DFT results

At the a learned potential, at 300 K with vibrations, on a structure that the potential relaxed and DFT didn't level, LuCu2Ga (Fm-3m) shows a volume at 300 K with vibrations by a learned potential of 15.88 Å³ per atom. At the DFT-PBEsol level, YTh3 (R-3m) shows a density of 10.71 g/cm³ and a states at Fermi level of 1.30 per eV per atom.